r2SCAN+rVV10 run on unsupported 6-cation-layer (001) slab cleaved from ferroelectric o-ZrO2 (Pca21), polar axis c, 1×2 cell, with 2 × (OH⁻ added on the positive face and H⁺ added on the negative face), doped with 1 Ta for Zr and 1 N for O per 53 Å² cell, dopants in the outermost cation layer at the polarization's negative face (remark: not checked against measurements) finished: avg. effective CN of Ta = 4.1, mean Ta bond distance = 1.898 angstrom, average q_Bader(Ta) = 2.81 e, mean number of cations bound to NH2 = 2, mean bond length of NH2 = 2.34 Å, mean Bader charge of NH2 = -0.64 e